Calculated properties

Within r²SCAN on HSE06 geometries, the C(O)–Ga(Si) center in alpha-quartz SiO2 (charge 0, spin 1/2, about C1 symmetry, nucleus: O with 2 Si at 1.60 to 1.61 Å, 2.86 Å from the atom with the most spin) is found to have a nuclear quadrupole coupling constant of ¹⁷O of -5.19 MHz and a ∫(ρ↑ − ρ↓) dV over the atom's Voronoi cell of 0.016 electrons.